Within evGW@r²SCAN, K3In2Br5 [I4/mmm] (-1.2% biaxial strain in the (100) plane) is found to have a calculated band-gap energy of 3.42 eV.

Within r²SCANh, LiBGeS4 [I-4] (I-4 order with 100% unlike pairs) is found to have a calculated band-gap energy of 3.62 eV.

Within r2SCAN meta-GGA, L12 NpGa3 is found to have a calculated band-gap energy of 0.00 eV.

Experiment gives unstrained MgSiO3 (enstatite, Pbca) a band gap of 8.8 eV (300 K, normal-incidence specular reflectance). post-perovskite magnesium metasilicate (uniaxial ε_[100] = +2.4%, ε⊥ = 0) was studied in DD-RSH-CAM, where its calculated band-gap energy equals 8.56 eV.